DFT results

(001)-oriented ScPd4As2 surface (space group #136), 8.0 Å film; HSE06; E_vac − E_F: 4.79 eV
CrMnIrSi (space group F-43m), (110) surface, 4.1 Å film; PBEsol; E_vac − E_F: 4.49 eV
(010)-oriented NbPd2 surface (space group #71), 9.8 Å film; HSE03; E_vac − E_F: 4.29 eV
(010)-oriented LaYCo2 surface (space group #38), 10.0 Å film; r2SCAN; E_vac − E_F: 3.10 eV